First-principles data

PBEsol on HSE06 geometries predicts that the (Zn_{Al}–Hᵢ) defect complex in AlN (charge +1, spin 1/2, about Cs symmetry, nucleus: Al with 4 N at 1.87 to 1.90 Å, 1.9 Å from the atom with the most spin, mean of 2 alike) (remark: the isotropic part lacks core polarization) has an isotropic hyperfine parameter a for ²⁷Al of -13.3 MHz and an axial part b of the aluminum-27 hyperfine interaction (A∥ = A_iso + 2b) of 0.44 MHz.